DFT results

low-density a-InGaZnO4 model with ρ = 5.24 g·cm⁻³, O atom (bonded to 2 Ga and 2 Zn; 2.86 Å from the defect) at an O vacancy holding two H (charge +2; as one H on metal and a hydroxyl; the missing O was bonded to 2 Ga and 1 Zn; nearest metals Ga at 1.8 Å, Zn at 2.0 Å, Ga at 2.7 Å, Zn at 3.1 Å and Zn at 3.6 Å) by DFT-r2SCAN (remark: not checked against measurements; a learned potential made the glass; without the cell's charged background, about 0.2 eV higher per unit of positive charge; with the core hole its sign may differ) => initial-state O 1s binding energy relative to the average for oxygen in the defect-free film 0.93 eV, O 1s BE shift (initial state only, same atom, defective minus pristine) 0.18 eV
near-interface H interstitial in the m-ZrO2(001)/a-SiO2 stack, m-ZrO2 side, d = 4.7 Å from interface 1, q = +1: bonded to 1 O, q = -1: bonded to 3 Zr by DFT-HSE06 (remark: one site in one model; this method missed its lab check; includes rebonding) => mass-weighted distortion ΔQ (+1/-1) 5.3 amu^½ Å
m-ZrO2(010) with TiN(001) top and bottom electrodes and 5.5 additional O atoms per nm², N atom (bonded to 1 C at 1.34 Å and 4 Ti at 2.06 to 2.20 Å; bonded to the added C; in the electrode's outer plane) at C on O's site (0.8 Å outside the electrode's outer plane) in a stack by LAK ΔSCF on r2SCAN geometries (remark: atoms' shifts narrowly missed their lab check; one small model of the interface; includes a wider rearrangement of the stack; atoms move off their sites) => EB(N 1s, with defect) − EB(N 1s, same atom without defect) 1.26 eV
rutile modification of TiO2, (100) film at +1% biaxial strain, space group Pnn2, the ideal rutile cell's axes, single domain at 0 K and fixed strain by DFT-PBEsol (remark: the same calculation in r2SCAN+rVV10 missed its lab check; functionals disagree on whether it's polar; the cell is polar, so this may be a frozen ferroelectric's response; undoped rutile TiO2 comes out much too soft) => effective dielectric constant perpendicular to the film plane over a ±1 MV/cm field range 299, field-induced polarization perpendicular to the film at 1 MV/cm 26.41 μC/cm², energy stored per unit volume at a through-thickness field of 1 MV/cm 11.46 J/cm³
gaseous (bis(trimethylsilyl)amido)diethylindium (InEt2(hmds)), C atom (bonded to 2 H, C and In; one of 2 alike), isolated molecule by r2SCAN on r2SCAN+rVV10 geometries => ground-state QTAIM charge of C -0.37 e, Bader charge of C with the core hole (hole charge included) -1.15 e
the gas-phase ligand exchange HfF4 + SiH2Cl2 → HfHF3 + SiHCl2F by PBE0-D3(BJ)//ωB97X-D3(BJ) (remark: not checked against measurements) => 298 K enthalpy of the transition structure for elementary step 2 of 2 on the singlet PES relative to infinitely separated reactants 64.7 kJ/mol
gallium nitride, cobalt hopping between interstitial positions, path: the lowest for long-range travel within one plane, charge +2 by DFT-PBEsol (remark: not checked against measurements) => diffusion energy barrier 1.00 eV, migration volume (positive if pressure raises the barrier) 3.7 Å³
adsorbed CHC on the Si-terminated (112) surface of tetragonal MoSi2, 1.24 nm² surface supercell by r2SCAN+rVV10//rev-vdW-DF2 (remark: not checked against measurements; the surface itself rearranges) => E_f per adsorbate at 0.8 nm⁻² (average, referenced to CH4(g) and H2(g)) 2.64 eV, E_f per adsorbate at 2.4 nm⁻² (average, referenced to CH4(g) and H2(g)) 2.85 eV, E_f per adsorbate at 4.8 nm⁻² (average, referenced to CH4(g) and H2(g)) 3.23 eV, E_f per adsorbate at 5.6 nm⁻² (average, referenced to CH4(g) and H2(g)) 3.25 eV, E_f per adsorbate at 7.3 nm⁻² (average, referenced to CH4(g) and H2(g)) 3.36 eV, E_f per adsorbate at 8.1 nm⁻² (average, referenced to CH4(g) and H2(g)) 3.42 eV
a-SiO2 slab with 4.1 surface OH per nm², bis(ethylcyclopentadienyl)ruthenium adsorbed on a full inhibitor layer of benzotriazole (bound by benzotriazole + OH* → C6H4N3* + H2O; 2.1 per nm²), 1.45 nm² surface unit cell by transition-state theory on rev-vdW-DF2//r2SCAN+rVV10 (remark: not checked against measurements; one patch of a glass that a learned potential made; the slab has a lower form; with estimated vibrations) => Arrhenius activation energy Ea,des for desorption of the intact molecule, T = 250 °C 0.85 eV, common logarithm of k_des in s⁻¹ for the molecularly adsorbed species leaving intact at 150 °C 8.1, common logarithm of k_des in s⁻¹ for the molecularly adsorbed species leaving intact at 250 °C 10.1, common logarithm of k_des in s⁻¹ for the molecularly adsorbed species leaving intact at 350 °C 11.4
bare RuAl (110) substrate, surface Ru atom (bonded to 6 Al and 4 Ru, and to Si and I of the adsorbate; 0.3 Å above the adsorbate-free surface's top heavy atom) beside reacted SiI4 (split into ISi (on Ru) and 3 × I (on Ru)), adsorption density 1.00 nm⁻² by PBEsol ΔSCF on r2SCAN+rVV10 geometries (remark: its lab check passed, but had no case like this; other products may be lower) => ruthenium 3d5/2 core-electron binding energy shift (ΔCEBE) from the same level in the substrate 0.39 eV
gaseous MoCl(NCMe), name: (acetonitrile)chloromolybdenum by ωB97M-V//ωB97X-D3(BJ) (remark: spin-contaminated) => C 2p contribution to the orbital occupied by the extra electron at the optimized anion geometry 40 %, N 2p contribution to the orbital occupied by the extra electron at the optimized anion geometry 21 %, C 2s contribution to the orbital occupied by the extra electron at the optimized anion geometry 13 %, Mo 4d contribution to the orbital occupied by the extra electron at the optimized anion geometry 9 %, H 1s contribution to the orbital occupied by the extra electron at the optimized anion geometry 5 %, excess-electron MO fraction outside the free atoms' occupied AO shells (optimized anion) 8 %
Ge(110) surface with each topmost Ge atom bonded to one H atom, etch step (*Ge)(*GeH)2GeH + HF(g) → (*Ge)(*GeH)2GeF + H2(g) (HF replacing H), 1.36 nm² supercell by r2SCAN+rVV10 (remark: its k-points omit Γ, so the gap may be too wide) => lowest unoccupied orbital energy ε_LUMO of the slab relative to E_vac (post-step, any volatile product removed) -3.05 eV